Calculated properties

[HSE03] rubidium tetrafluoroaurate (RbAuF4) in P4/mmm: density of states within about 0.2 eV of the Fermi level = 0.103 states/eV per atom
[r2SCAN] RuCoNi2 in Imm2, -0.75% uniaxial strain along [001]: density of states within about 0.2 eV of the Fermi level = 0.890 states/eV per atom, mean Fermi velocity = 3.030 10⁵ m/s, spin polarisation near the Fermi level = -52.52 %, largest spin moment on one atom = 1.867 μB